Computed values

r2SCAN meta-GGA gives GaH6LiPd (P-31c) a ΔHf of 0.03 eV/atom. PET-OMAD-S (machine-learned potential) gives AsBiCaPb2 (P3m1) a ΔHf of -0.27 eV/atom.